Calculated properties

PBEsol run on otherwise hydrogen-terminated Si(110) surface, band of the Si-H stretch of SiH bonded to Ge and two Si (one mode per cell) beside the reacting site before the step SiH2Cl2(g) → SiHCl2* + H* (at two bonded surface atoms (bare Ge and bare Ge)), computational cell 1.3 nm² in area finished: harmonic frequency = 2061 cm^-1
r2SCAN+rVV10 run on hydroxylated alpha-Al2O3 (0001) carrying 15.3 × 10¹⁴ bridging OH/cm², loss peak (mostly the O-H stretch of OH bonded to two Al; the lower in wavenumber of 2 such) in the infrared difference spectrum (after less before, reacting groups only, field normal to the surface, 20 cm-1 line width) of the step O-H* + Si(nPr)Cl3 → O-Si(nPr)Cl2* + HCl, computational cell 1.4 nm² in area (remark: such values missed their lab check in r2SCAN+rVV10; the product may have lower forms) finished: harmonic frequency = 3809 cm^-1
HSE06 run on diamond-cubic Ge (Fd-3m, no. 227), (N_Ge + In_Ge) complex, at the measured lattice, charge 0, C3v symmetry, local vibrational mode: the 2nd highest of 2 finished: vibrational wavenumber in the harmonic approximation using a cell with 64 sites and a single k point = 423 cm^-1
r2SCAN+rVV10 run on amorphous InGaZnO4 with 6.9 OH per nm², band of the Si-C stretch of CH3 bonded to Si (mixed with the rock of CH3 bonded to Si; 2 modes per cell) at the reacting site after the step O-H* + O-SiMe2(NMe2)* → (O)2SiMe2* + HNMe2 (earlier: SiMe2(NMe2)2 binds at O-H and loses NMe2 as HNMe2), 1.2 nm² cell (remark: such values missed their lab check in r2SCAN+rVV10; one small patch, and a learned potential made the glass; the product may have lower forms) finished: harmonic freq. (intensity-weighted avg.) = 667 cm^-1, harmonic frequency of the deuterated isotopologue (D replacing H) = 565 cm^-1
PBEsol run on amorphous SiO2 with 4.1 OH per nm², band of the O-H stretch of weakly hydrogen-bonded OH bonded to Si (one mode per cell) at the reacting site after the step O-H* + O-Hf(NEtMe)3* → (O)2Hf(NEtMe)2* + HNEtMe (earlier: Hf(NEtMe)4 binds at O-H and loses NEtMe as HNEtMe), 1.5 nm² cell (remark: such values missed their lab check in r2SCAN+rVV10; one small patch, and a learned potential made the glass; the product may have lower forms) finished: harmonic frequency = 3629 cm^-1
RPBE at r2SCAN's lattice run on hexagonal GaN, (F_i + Sn_Ga) complex, charge +1, C1 symmetry, local vibrational mode: the 2nd highest of 3, in a phonon gap (remark: its lab check passed, but had no case like this) finished: harmonic vibrational frequency = 451 cm^-1
r2SCAN run on 2H-MoS2, (C_S + C_S) complex, 2H polytype, at the measured lattice, charge -2, D3h symmetry, local vibrational mode: the 3rd highest of 4, shared by the defect's C and C, 2-fold degenerate finished: harmonic vibrational frequency = 689 cm^-1, harmonic mode frequency computed with fewer finite displacements for comparison across exchange-correlation functionals = 691 cm^-1, ω_harm (both defect ¹²C → ¹³C) = 662 cm^-1
r2SCAN+rVV10 run on AlN(10-10), with one NH2 on each top Al and one H on each top N, band of the N-C stretch of CH3 bonded to N (mixed with the N-C stretch of CH2 bonded to C and N; C-C stretch of CH3 bonded to C; the highest in wavenumber of 3 such; one mode per cell) at the reacting site after the step N-H* + Hf(NEtMe)4 → N-Hf(NEtMe)3* + HNEtMe, 0.9 nm² cell (remark: noisy force constants; the product may have lower forms) finished: harmonic frequency = 1139 cm^-1
r2SCAN+rVV10 run on β-Si3N4(0001) surface terminated with 6.0 NH2 and 6.0 NH per nm², band of the Si-N stretch of NH2 bonded to Si (mixed with the motion of the slab's own bonds; the lower in wavenumber of 2 such; one mode per cell) at the reacting site before the step N-H* + N-Hf(NH2)3* → (N)2Hf(NH2)2* + NH3 (earlier: HfCl4 binds at N-H and loses Cl as HCl, then NH3 replaces the grafted group's Cl with NH2, releasing HCl (three times)), computational cell 1.5 nm² in area (remark: such values missed their lab check in r2SCAN+rVV10) finished: harmonic frequency = 808 cm^-1, harmonic frequency of the deuterated isotopologue (D replacing H) = 766 cm^-1
r2SCAN+rVV10 run on hydroxylated monoclinic HfO2(-111), with 2.3 terminal OH and 2.3 bridging OH per nm², gain peak (mostly the O-H stretch of hydrogen-bonded OH bonded to two Hf; the higher in wavenumber of 2 such) in the infrared difference spectrum (after less before, reacting groups only, field normal to the surface, 20 cm-1 line width) of the step O-H* + Si(nPr)Cl3 → O-Si(nPr)Cl2* + HCl, 1.3 nm² cell (remark: such values missed their lab check in r2SCAN+rVV10; the product may have lower forms) finished: harmonic frequency = 3402 cm^-1
rev-vdW-DF2 run on Ru(0001) with no preadsorbed species, band of the symmetric W-F stretch of F bonded to Ru and W (one mode per cell) at the reacting site before the step WF4* → WF3* + F* (earlier: WF6 dissociates at its bond to F, then the fragment gives F to the face), computational cell 1.0 nm² in area (remark: such values missed their lab check in r2SCAN+rVV10) finished: harmonic frequency = 535 cm^-1
r2SCAN+rVV10 run on Ir(111) covered by a quarter monolayer of fcc-hollow O in a (2×2) structure, band of the scissor of CH2 bonded to C and Ir (mixed with the antisymmetric deformation of CH3 bonded to Pt; one mode per cell) at the reacting site after the step Pt(MeCp)Me3 → C9H15Pt* + H* (Pt(MeCp)Me3 dissociates at a C-H bond of the ring's methyl), computational cell 1.0 nm² in area (remark: such values missed their lab check in r2SCAN+rVV10; the product may have lower forms) finished: harmonic frequency = 1446 cm^-1, harmonic frequency of the deuterated isotopologue (D replacing H) = 1049 cm^-1
r2SCAN run on diamond (C), (C_i + Mg_C) complex, charge -1, C1 but nearly Cs symmetry, further mode above the host's phonon bands: the 2nd highest of 3, largest on a C with 4 C as neighbours finished: harmonic vibrational frequency = 1444 cm^-1
rev-vdW-DF2 run on W(110) with no preadsorbed species, band of the Ru-C stretch of C bonded to O, Ru and two W (mixed with the symmetric W-C stretch of C bonded to O, Ru and two W; the higher in wavenumber of 2 such; one mode per cell) at the reacting site after the step Ru(dmbd)(CO)3 → Ru(dmbd)(CO)2* + CO* (dmbd = 2,3-dimethylbutadiene), computational cell 1.1 nm² in area (remark: such values missed their lab check in r2SCAN+rVV10; the product may have lower forms) finished: harmonic frequency = 546 cm^-1
RPBE at r2SCAN's lattice run on C-type Y2O3, (O_i + H_i) complex, charge -1, C1 symmetry, local vibrational mode: the 3rd highest of 5, a bend or wag of H across its bond to O finished: harmonic vibrational frequency = 786 cm^-1
RPBE at r2SCAN's lattice run on α-quartz GeO2, Si_Ge defect, charge 0, C2 symmetry, local vibrational mode: the highest of 10 (remark: its lab check passed, but had no case like this; may lie within the host's longitudinal optical band) finished: harmonic vibrational frequency = 978 cm^-1
r2SCAN run on 2H-WSe2, (Nb_W + N_Se) complex, 2H polytype, at the measured lattice, charge -1, Cs symmetry, local vibrational mode: the 3rd highest of 3 finished: harmonic vibrational frequency = 562 cm^-1, ν̃_harm (¹⁴N → ¹⁵N at the defect's N) = 544 cm^-1
r2SCAN+rVV10 run on Mo(110)-(2×1)-O with O in threefold hollows at half-monolayer coverage, gain peak (mostly the up-and-down vibration of H bonded to three Mo) in the infrared difference spectrum (after less before, reacting groups only, field normal to the surface, 20 cm-1 line width) of the step NH3 → NH2* + H* (NH3 dissociates at a bond to H), computational cell 1.1 nm² in area (remark: such values missed their lab check in r2SCAN+rVV10; the product may have lower forms) finished: harmonic frequency = 1348 cm^-1
HSE06 at r2SCAN's lattice run on cuprite Cu2O, (v_O + N_O) complex, charge -1, Cs but nearly C3v symmetry, local vibrational mode: the 3rd highest of 3 (remark: its lab check passed, but had no case like this; the structure may be metastable in r2SCAN) finished: harmonic vibrational frequency = 703 cm^-1
r2SCAN run on 4H-SiC (P63mc), P on C's site next to P on Si's site, 4H polytype, charge 0, Cs symmetry, local vibrational mode: the 2nd highest of 3, mostly of atoms other than the defect's P, in a phonon gap (remark: its lab check passed, but had no case like this) finished: harmonic vibrational frequency = 717 cm^-1, harmonic frequency with ¹³C replacing one ¹²C atom 1.82 Å from the defect's P = 710 cm^-1
PBEsol run on Si0.5Ge0.5(100), with OH on each dimer's Si and H on its Ge, on alternate sides of the row, band of the symmetric Hf-N stretch of N bonded to two C and Hf (mixed with the rock of CH3 bonded to N; symmetric N-C stretch of CH3 bonded to N; one mode per cell) at the reacting site after the step O-H* + Hf(NMe2)4 → O-Hf(NMe2)3* + HNMe2, 1.2 nm² cell (remark: one random arrangement of the alloy; the product may have lower forms) finished: harmonic frequency = 521 cm^-1
HSE06 at r2SCAN's lattice run on m-ZrO2, (Sr_Zr + Si_Zr) complex, charge -2, C1 symmetry, local vibrational mode: the highest of 3, mainly a stretch of O-Si (remark: its lab check passed, but had no case like this; the structure may be metastable in r2SCAN) finished: harmonic vibrational frequency = 992 cm^-1